First-principles data

## (110) AgCoPtO4 surface (space group Imma, no. 74), non-spin-polarized
DFT (r2SCAN) results
surface energy: 1.42 J/m2

## Na3Li8Er3O10 (space group C2/c), (201) surface
DFT (r2SCAN) results
surface energy: 0.80 J/m2

## (10-10) Co3Be4B2 surface (space group P-62m, no. 189), non-spin-polarized
DFT (r2SCAN) results
surface energy: 2.50 J/m2

## (110) magnesium silver antimonide surface (space group I-4c2, no. 120)
DFT (r2SCAN) results
remark: perhaps lowered by a distortion
surface energy: 0.52 J/m2

## (0001) BaMgZn4 surface (space group P6/mmm, no. 191)
DFT (r2SCAN) results
surface energy: 0.84 J/m2

## (331) WMoTc2 surface (space group Fm-3m, no. 225)
DFT (r2SCAN) results
surface energy: 2.99 J/m2

## Ti2MoC2O (space group P63/mmc), (0001) surface
DFT (PBEsol) results
surface energy: 1.66 J/m2

## (130) CsLaCuTe3 surface (space group Cmcm, no. 63)
r²SCAN+rVV10 results
surface energy: 0.35 J/m2

## HfS (space group P63/mmc), (10-11) surface
DFT (r2SCAN) results
surface energy: 0.76 J/m2

## (11-23) NiSn surface (space group P6_3/mmc, no. 194), non-spin-polarized
DFT (r2SCAN) results
surface energy: 1.26 J/m2

## Ga2Ge2As (space group I41/amd), (103) surface
DFT (r2SCAN) results
surface energy: 0.78 J/m2

## (001) Cs2Rb2TiO4 surface (space group P-1, no. 2)
DFT (r2SCAN) results
surface energy: 0.31 J/m2

## CsTlBa2V2O8 (space group P21), (001) surface
DFT (r2SCAN) results
surface energy: 0.47 J/m2

## (021) Cs2LiTaO4 surface (space group Fddd, no. 70)
DFT (r2SCAN) results
remark: perhaps lowered by a distortion
surface energy: 0.21 J/m2

## (001) Ba2Sn surface (space group C2/m, no. 12)
DFT (r2SCAN) results
surface energy: 0.49 J/m2

## (11-20) Pd2In2Ga surface (space group P-3m1, no. 164)
DFT (r2SCAN) results
surface energy: 1.00 J/m2

## (113) Sc3CoGa11 surface (space group P4/mmm, no. 123), non-spin-polarized
DFT (r2SCAN) results
surface energy: 1.12 J/m2

## (130) LiScAu surface (space group Cmcm, no. 63)
r²SCAN+rVV10 results
surface energy: 1.26 J/m2

## (30-31) VPd3 surface (space group P6_3/mmc, no. 194)
DFT (r2SCAN) results
surface energy: 1.81 J/m2

## (11-2) double perovskite Tl2NiMnO6 surface
DFT (r2SCAN) results
surface energy: 1.08 J/m2

## (11-26) Na6LiSc14As7S14 surface (space group R-3, no. 148)
DFT (r2SCAN) results
surface energy: 0.70 J/m2

## (031) HfWRe2N6 surface (space group Amm2, no. 38)
DFT (r2SCAN) results
surface energy: 2.73 J/m2

## (10-10) CsFeAlH6 surface (space group P-3m1, no. 164), non-spin-polarized
r²SCAN+rVV10 results
surface energy: 0.14 J/m2

## MnSnO3 (space group Pnma), (102) surface
r²SCAN+U results
surface energy: 1.32 J/m2